Task: estimate the DFT-PBE result for Ga4PAs3 (space group P3m1) (at 6 GPa).
Answer: relative volume change -7.490 %

Task: estimate the DFT-PBE result for scheelite-type KTcO4 (space group I41/a) (at 3 GPa).
Answer: relative volume change -11.06 %

Q: What does DFT-PBEsol give for h-BN-type MgO (at 16 GPa)?
A: The relative volume change is -9.537 %.

Task: estimate the DFT-PBEsol result for trigonal TiSn₂SiO₈ (space group P3m1, trigonal) (at 1 GPa).
Answer: relative volume change -1.005 %

Task: estimate the DFT-PBE result for CrMnSe2 (space group P-3m1) (at 2.5 GPa) (remark: not the ground state).
Answer: relative volume change -3.688 %

Task: estimate the DFT-PBEsol result for Ti2TaNbCo8 (space group R3m) (at 7.5 GPa).
Answer: relative volume change -2.787 %

Q: What does DFT-PBE give for rhombohedral CoAg (space group R3̄m, rhombohedral) (at 3 GPa)?
A: The relative volume change is -2.229 %.

Task: estimate the DFT-PBE result for hexagonal Ti₂V₂AlN₃ (space group P6₃mc, hexagonal) (at 12 GPa).
Answer: relative volume change -5.044 %

Task: estimate the DFT-PBE result for hexagonal GeSiO₄ (space group P6₃, hexagonal) (at 3 GPa).
Answer: relative volume change -6.478 %

Q: What does DFT-PBEsol give for PtCoO₂ delafossite (at 3 GPa)?
A: The relative volume change is -1.109 %.

Q: What does DFT-r2SCAN give for BaAgBi (space group P63/mmc) (at 0.5 GPa)?
A: The relative volume change is -1.341 %.

Q: What does DFT-PBE give for L10 AuCu (space group P4/mmm) (at 6 GPa)?
A: The relative volume change is -3.786 %.

Task: estimate the DFT-PBE result for trigonal Co₇GeSi (space group P3m1, trigonal) (at 9 GPa).
Answer: relative volume change -4.009 %

Q: What does DFT-PBEsol give for Cd5S2Se2Te (space group I-4m2) (at 2 GPa)?
A: The relative volume change is -3.406 %.

Task: estimate the DFT-PBEsol result for 4H-SiC (at 5 GPa).
Answer: relative volume change -2.134 %

Q: What does DFT-PBE give for rhombohedral In₄GaSb₅ (space group R3m, rhombohedral) (at 3 GPa)?
A: The relative volume change is -6.519 %.